Zn5SeTe4 in Cm, uniaxially strained by +2% along [001] by r²SCAN -> d_max from Te to its first coordination shell 2.680 angstrom, strain averaged over the two transverse directions -0.432 %
La2YBiTe2 in Imm2, uniaxially strained by -1.2% along [001] by r²SCAN -> d_max from Te to its first coordination shell 3.274 angstrom, strain averaged over the two transverse directions 0.430 %
C2N2Te3 in Pnma by r2SCAN+D3(BJ) -> d_max from Te to its first coordination shell 2.730 angstrom
Zr2TaS5Te in Cm, biaxial ε_∥ = +0.5%, (001) plane by r2SCAN+D3(BJ) -> d_max from Te to its first coordination shell 2.899 angstrom, out-of-plane strain normal to (001) -0.287 %
Cu2TiSeTe2 in Cmc2_1, uniaxially strained by -1% along [010] by r²SCAN -> d_max from Te to its first coordination shell 2.900 angstrom
CTe2 in Pbcn, biaxial ε_∥ = -2.4%, (001) plane by HSE06+D3 -> d_max from Te to its first coordination shell 1.896 angstrom
AgTeS2 in Pmn2_1, biaxial ε_∥ = +2%, (010) plane by r²SCAN -> d_max from Te to its first coordination shell 2.378 angstrom, out-of-plane strain normal to (010) -1.013 %
Ag4TeSe2 in P1, uniaxially strained by +2% along [100] by PBEsol -> d_max from Te to its first coordination shell 2.949 angstrom, strain averaged over the two transverse directions -0.884 %
BiSb3S3Te3 in Imm2, external pressure of 2 GPa by r²SCAN -> d_max from Te to its first coordination shell 3.428 angstrom, ΔV/V -4.105 %
ZrNbSe3Te in Pm, biaxial ε_∥ = -1.5%, (001) plane by r2SCAN+rVV10 -> d_max from Te to its first coordination shell 2.882 angstrom, out-of-plane strain normal to (001) 0.768 %
Sn5CdTe6 in C2/m, uniaxially strained by +3% along [010] by r²SCAN -> d_max from Te to its first coordination shell 3.231 angstrom, strain averaged over the two transverse directions -0.917 %
Ga4TeSe3 in Cm, +1.6% uniaxial strain along [010] by r2SCAN+D3(BJ) -> d_max from Te to its first coordination shell 2.638 angstrom, strain averaged over the two transverse directions -0.414 %